[LDA] rutile SnO2 [P42/mnm], -0.75% biaxial strain in the (100) plane: mean electron effective mass = 0.20 electron masses [observed: unstrained SnO2 (P42/mnm): electron mass = 0.3 m_e (density-of-states)]
[SCAN+rVV10] Sr2PtH4 [I4/mmm]: mean electron effective mass = 0.37 electron masses
[revTPSS] 21R-silicon carbide [R3m], at 2 GPa: mean electron effective mass = 0.48 electron masses [observed: SiC (phase not stated) at ambient pressure: electron mass = 0.6 m_e]
[SOGGA] C2H7N3S2 [P-1], at 2 GPa: mean electron effective mass = 1.42 electron masses
[HSE06+D3(BJ)] CH8N4O4Te [P-1], (100)-plane biaxial strain: +2%, cell clamped out of plane: mean electron effective mass = 0.96 electron masses
[PBEsol] Cu2ZnSnO4 [P1]: mean electron effective mass = 0.50 electron masses
[r2SCAN] rock-salt ZnO [Fm-3m], -1.5% uniaxial strain along [111], other dimensions held: mean electron effective mass = 0.22 electron masses [observed: unstrained ZnO (hexagonal, P63mc): electron mass = 0.27 m_e (300 K)]
[PBEsol] CuTaF6 [P4_2/mcm]: mean electron effective mass = 2.49 electron masses
[vdW-DF3-opt2] CdMg5S5Se [P3m1]: mean electron effective mass = 0.26 electron masses
[HISS] PbGa2Se2Te2 [Cccm]: mean electron effective mass = 0.26 electron masses
[r2SCAN] Sr2ScO3F [P4/nmm]: mean electron effective mass = 0.49 electron masses
[LAK] Zn2GeSiN4 [I-4]: mean electron effective mass = 0.28 electron masses